DFT results

Ga6As3PN2 [P1] was studied in r²SCAN+rVV10 (remark: doubtful: it includes the strain energy of another functional's geometry), where its energy of mixing from Ga3P2N and Ga3As2N in the Cmc21 structure equals 2.611 meV/atom.